[PBE+D3(BJ)] Be3CS (P3m1), -3.6% biaxial strain in the (0001) plane: static permittivity = 16